Calculated properties

Compound	Space group	Case	Functional	Result
hexagonal lithium peroxide	P63/mmc	temperature: 300, grain: 5	DFT-r2SCAN	lattice thermal conductivity in its best direction at 300 K by the Boltzmann equation in r2SCAN 7.27 W/(m K); mean lattice thermal conductivity with one isotope of each element at 300 K by the Boltzmann equation in r2SCAN 6.81 W/(m K); share of the heat-carrying phonons' scattering that is by four-phonon collisions at 300 K by the Boltzmann equation in r2SCAN 18 %; free path beyond which half of the heat is carried at 300 K by the Boltzmann equation in r2SCAN 6.5 nm
RaNiO2	Cmcm	temperature: 300	r2SCAN+rVV10	lattice thermal conductivity in its best direction at 300 K by the Boltzmann equation in r2SCAN 14.11 W/(m K); lattice thermal conductivity in r2SCAN with dispersion forces at 300 K in the worst direction 3.71 W/(m K); ratio of the lattice thermal conductivity in r2SCAN with dispersion forces at 300 K in the best direction to that in the worst 3.8; mean lattice thermal conductivity with one isotope of each element at 300 K by the Boltzmann equation in r2SCAN 7.54 W/(m K); mean width of the phonons, as a share of their frequency, at 300 K by the Boltzmann equation in r2SCAN 1.4 %; free path beyond which half of the heat is carried at 300 K by the Boltzmann equation in r2SCAN 15.1 nm
SrBeF4 (strontium fluoroberyllate)	P21/c	temperature: 300	DFT-r2SCAN	lattice thermal conductivity in its best direction at 300 K by the Boltzmann equation in r2SCAN 1.91 W/(m K); mean lattice thermal conductivity with one isotope of each element at 300 K by the Boltzmann equation in r2SCAN 1.70 W/(m K); share of the heat-carrying phonons' scattering that is by four-phonon collisions at 300 K by the Boltzmann equation in r2SCAN 16 %; free path beyond which half of the heat is carried at 300 K by the Boltzmann equation in r2SCAN 11.4 nm
HoThSbO2	I4mm	temperature: 300	DFT-r2SCAN	lattice thermal conductivity in its best direction at 300 K by the Boltzmann equation in r2SCAN 7.48 W/(m K); mean lattice thermal conductivity with one isotope of each element at 300 K by the Boltzmann equation in r2SCAN 6.17 W/(m K); share of the heat-carrying phonons' scattering that is by four-phonon collisions at 300 K by the Boltzmann equation in r2SCAN 8 %; free path beyond which half of the heat is carried at 300 K by the Boltzmann equation in r2SCAN 19.6 nm
YAgO2	R-3m	temperature: 300	DFT-r2SCAN	lattice thermal conductivity in its best direction at 300 K by the Boltzmann equation in r2SCAN 20.33 W/(m K); mean lattice thermal conductivity with one isotope of each element at 300 K by the Boltzmann equation in r2SCAN 15.99 W/(m K); share of the heat-carrying phonons' scattering that is by four-phonon collisions at 300 K by the Boltzmann equation in r2SCAN 25 %; free path beyond which half of the heat is carried at 300 K by the Boltzmann equation in r2SCAN 50.7 nm
Na2InO2F	P-3m1	temperature: 300	DFT-r2SCAN	lattice thermal conductivity in its best direction at 300 K by the Boltzmann equation in r2SCAN 11.25 W/(m K); lattice thermal conductivity in r2SCAN at 300 K in the worst direction 3.50 W/(m K); ratio of the lattice thermal conductivity in r2SCAN at 300 K in the best direction to that in the worst 3.2; mean lattice thermal conductivity with one isotope of each element at 300 K by the Boltzmann equation in r2SCAN 8.67 W/(m K); mean width of the phonons, as a share of their frequency, at 300 K by the Boltzmann equation in r2SCAN 2.5 %; free path beyond which half of the heat is carried at 300 K by the Boltzmann equation in r2SCAN 19.1 nm
AlZrF7	Cmme	temperature: 300	DFT-r2SCAN	lattice thermal conductivity in its best direction at 300 K by the Boltzmann equation in r2SCAN 7.70 W/(m K); lattice thermal conductivity in r2SCAN at 300 K in the worst direction 4.28 W/(m K); ratio of the lattice thermal conductivity in r2SCAN at 300 K in the best direction to that in the worst 1.8; mean lattice thermal conductivity with one isotope of each element at 300 K by the Boltzmann equation in r2SCAN 5.91 W/(m K); mean width of the phonons, as a share of their frequency, in r2SCAN at 300 K 2.8 %; share of the lattice thermal conductivity that is tunnelling between modes at 300 K by the Boltzmann equation in r2SCAN 14 %
BaSi2B2O8	P-3c1	temperature: 300	DFT-r2SCAN	lattice thermal conductivity in its best direction at 300 K by the Boltzmann equation in r2SCAN 6.51 W/(m K); mean lattice thermal conductivity with one isotope of each element at 300 K by the Boltzmann equation in r2SCAN 4.81 W/(m K); share of the heat-carrying phonons' scattering that is by four-phonon collisions at 300 K by the Boltzmann equation in r2SCAN 14 %; free path beyond which half of the heat is carried at 300 K by the Boltzmann equation in r2SCAN 4.6 nm
CsTaWO6	Ima2	temperature: 300	DFT-r2SCAN	lattice thermal conductivity in its best direction at 300 K by the Boltzmann equation in r2SCAN 3.35 W/(m K); mean lattice thermal conductivity with one isotope of each element at 300 K by the Boltzmann equation in r2SCAN 3.18 W/(m K); share of the heat-carrying phonons' scattering that is by four-phonon collisions at 300 K by the Boltzmann equation in r2SCAN 16 %; free path beyond which half of the heat is carried at 300 K by the Boltzmann equation in r2SCAN 7.5 nm
Pr2O2Te (praseodymium oxytelluride)	I4/mmm	temperature: 300	DFT-r2SCAN	lattice thermal conductivity in its best direction at 300 K by the Boltzmann equation in r2SCAN 9.37 W/(m K); mean lattice thermal conductivity with one isotope of each element at 300 K by the Boltzmann equation in r2SCAN 7.46 W/(m K); share of the heat-carrying phonons' scattering that is by four-phonon collisions at 300 K by the Boltzmann equation in r2SCAN 15 %; free path beyond which half of the heat is carried at 300 K by the Boltzmann equation in r2SCAN 16.8 nm
K4HgAs2	R-3m	temperature: 300	r2SCAN+rVV10	lattice thermal conductivity in its best direction at 300 K by the Boltzmann equation in r2SCAN 1.16 W/(m K); lattice thermal conductivity in its worst direction at 300 K by the Boltzmann equation in r2SCAN 1.15 W/(m K); ratio of the best direction's lattice thermal conductivity to the worst's at 300 K by the Boltzmann equation in r2SCAN 1.01; mean lattice thermal conductivity with one isotope of each element at 300 K by the Boltzmann equation in r2SCAN 1.16 W/(m K); mean width of the phonons, as a share of their frequency, in r2SCAN with dispersion forces at 300 K 3.6 %; share of the lattice thermal conductivity that is tunnelling between modes in r2SCAN with dispersion forces at 300 K 9 %
CaCl2-type platinum dioxide	-	temperature: 300, grain: 20	DFT-r2SCAN	lattice thermal conductivity in its best direction at 300 K by the Boltzmann equation in r2SCAN 192.30 W/(m K); mean lattice thermal conductivity with one isotope of each element at 300 K by the Boltzmann equation in r2SCAN 129.36 W/(m K); share of the heat-carrying phonons' scattering that is by four-phonon collisions at 300 K by the Boltzmann equation in r2SCAN 3 %; free path beyond which half of the heat is carried at 300 K by the Boltzmann equation in r2SCAN 154.4 nm